Computed values

the first transition state in the aqueous oxidation of the Si-P bond of SiH2(OH)-PH2 (a cluster model of phosphorus-doped silicon) by peracetic acid (3 further explicit waters, etchant at 1 mol/L, multistep oxidation; at this point: P-O forms and O-O breaks) was studied in ωB97M-V/SMD//B3LYP-D4, where its Si-P Wiberg bond order (bond to the leaving group) equals 0.91, its intrinsic atomic orbital charge on the central Si equals 1.02 e and its intrinsic atomic orbital charge on the leaving P equals -0.03 e.